Simulation summary

Sr₂CaWN₄ (#31), niobium-for-tungsten substitution, substitution level 1/4 / MACE-MPA-0 (machine-learned potential) / substitution energy 0.21 eV
Ba₂Au₅Ag₅ (#47), cesium-for-barium substitution (next to 12 Ag and 6 Au), substitution level 1/4 / r2SCAN+SOC (remark: doubtful: it includes the strain energy of another functional's geometry) / substitution energy 1.83 eV